Simulation summary

At the r2SCAN level, WPtNi [P4/nmm, #129] shows a ρ of 17.35 g/cc, a mean nearest-neighbour (NN) spacing of 2.604 angstrom, an a of 2.724 angstrom, a lattice constant c of 11.29 angstrom and a mean Ni-site bond distance (CN = 12) of 2.604 angstrom. According to r2SCAN, Sr2ZnNi3Si4N2 [C222] has a ρ of 5.144 g/cc, a mean nearest-neighbour (NN) spacing of 2.091 angstrom, an a of 5.503 angstrom, a length of lattice vector b of 11.93 angstrom, a lattice constant c of 5.480 angstrom and a mean Ni–neighbor distance (4 nearest neighbors) of 2.284 angstrom. At the PBEsol level, YZnP [P-6m2, #187] shows a ρ of 5.764 g/cc, a mean nearest-neighbour (NN) spacing of 2.545 angstrom, an a of 4.008 angstrom, a lattice constant c of 3.835 angstrom and a mean Zn-site bond distance (CN = 3) of 2.314 angstrom. According to r2SCAN, Cd2ScZn [F-43m] has a ρ of 7.264 g/cc, a mean nearest-neighbour (NN) spacing of 2.919 angstrom, an a of 6.742 angstrom and a mean Cd-site bond distance (CN = 8) of 2.919 angstrom.